DFT results

When a surface Ir atom (bonded to 9 Ir, and to C of the adsorbate; 0.1 Å above the adsorbate-free surface's top heavy atom; one of 3 alike) beside the adsorbed product of the step Pt(MeCp)Me3 → C9H15Pt* + H* (Pt(MeCp)Me3 dissociates at a C-H bond of the ring's methyl) on clean (111) surface of iridium (adsorbed at an areal density of 0.98/nm²) is calculated with RPBE ΔSCF on r²SCAN+rVV10 geometries (remark: its lab check passed, but had no case like this; the product may have lower forms), the Ir 4f7/2 XPS peak position on a Fermi-referenced binding-energy scale calibrated with one measured line is 60.56 eV and the ΔBE(Ir 4f7/2) vs. the substrate peak is -0.25 eV.